Calculated properties

[r2SCAN meta-GGA] Si at the coincidence interface of Cu(111) with Al-terminated α-Al2O3(0001), most stable site, one solute atom per 0.72 nm², matched at 13:4 surface cells, rotated by 13.9°, Al2O3 strained by -4.2% and -4.2% (remark: an idealized interface, with no sites tried inside the Al2O3): distance between the silicon solute and its closest oxygen neighbor = 1.72 Å, distance between the silicon solute and its closest copper neighbor = 2.24 Å, Bader charge of solute Si = 2.01 e, site volume of the Si solute from Voronoi tessellation = 9.7 Å^3